Simulation summary

fully dehydroxylated, siloxane-bridged α-quartz SiO2(0001) following uptake of 4.9 HF/nm² on the clean surface, 1.44 nm² cell
functional: r2SCAN+rVV10
remark: a rebuilt layer, which a real surface needn't reach; from a provisional projection
mean ICOHP for F-Si pairs where the added F binds to 1 Si: -9.02 eV
average covalent bond order ICOBI between F and Si for newly added F bonded to 1 Si: 0.67